PET-OMat-S (machine-learned potential) predicts that monoclinic Ni₃PtGeSi₃ [Pm] (+2.4% biaxial strain parallel to (010), zero out-of-plane strain) has an energy difference ΔE with respect to the unstrained lattice of 15.12 meV/atom and an average in-plane stress (σ_xx + σ_yy)/2 (tensile > 0) of 7.166 GPa.

PET-OMAD-S (machine-learned potential) gives Ti2ZrMoSi4 [Pm] (-3% uniaxial strain along [001]) an energy difference ΔE with respect to the unstrained lattice of 7.160 meV/atom and a tension-positive uniaxial stress of -5.229 GPa.

SevenNet-0 (machine-learned potential) predicts that monoclinic Ga₃InO₆ [Cm] (+4.5% biaxial strain parallel to (001), zero out-of-plane strain) has an energy difference ΔE with respect to the unstrained lattice of 44.59 meV/atom and an average in-plane stress (σ_xx + σ_yy)/2 (tensile > 0) of 12.07 GPa.

GGA-PBEsol predicts that spinel magnesium orthosilicate (+1% axial strain in the [001] direction) has an energy difference ΔE with respect to the unstrained lattice of 0.713 meV/atom and a tension-positive uniaxial stress of 2.630 GPa.

SevenNet-0 (machine-learned potential) predicts that monoclinic lithium iridate [C2/m] (+3% axial strain in the [001] direction) has an energy difference ΔE with respect to the unstrained lattice of 1.631 meV/atom and a tension-positive uniaxial stress of 1.324 GPa.

PET-OMat-S (machine-learned potential) gives tetragonal NbTaNa₂O₆ [P4/mmm] (-1.5% isotropic strain within the (001) plane) an energy difference ΔE with respect to the unstrained lattice of 8.619 meV/atom and an average in-plane stress (σ_xx + σ_yy)/2 (tensile > 0) of -7.498 GPa.

MEAM (force field) predicts that orthorhombic Co₂Fe₃ [Fmmm] (-2% isotropic strain within the (100) plane) has an energy difference ΔE with respect to the unstrained lattice of 4.888 meV/atom and an average in-plane stress (σ_xx + σ_yy)/2 (tensile > 0) of -3.145 GPa.

r²SCAN gives Sn5SiGe6 [P31m] (+1% biaxial strain in the (0001) plane) an energy difference ΔE with respect to the unstrained lattice of 2.452 meV/atom and an average in-plane stress (σ_xx + σ_yy)/2 (tensile > 0) of 1.321 GPa.

PET-OMAD-S (machine-learned potential) gives Ga3V3N8 [P-6] (-2% biaxial strain in the (0001) plane) an energy difference ΔE with respect to the unstrained lattice of 8.221 meV/atom and an average in-plane stress (σ_xx + σ_yy)/2 (tensile > 0) of -5.134 GPa.

CHGNet 0.3.0+D3(BJ) (machine-learned potential) gives Mo2SeTe3 [P3m1] (+1.5% biaxial strain in the (0001) plane) an energy difference ΔE with respect to the unstrained lattice of 5.301 meV/atom and an average in-plane stress (σ_xx + σ_yy)/2 (tensile > 0) of 2.220 GPa.

GGA-PBE gives trigonal Pb₂SiGe₃ [P3m1] (+3% biaxial strain parallel to (0001), zero out-of-plane strain) (remark: doubtful) an energy difference ΔE with respect to the unstrained lattice of 14.57 meV/atom.

PET-OMAD-S (machine-learned potential) predicts that Cs3Rb2Br2I3 [I4/mmm] (+2.4% uniaxial strain along [001]) has an energy difference ΔE with respect to the unstrained lattice of 1.955 meV/atom and a tension-positive uniaxial stress of 0.494 GPa.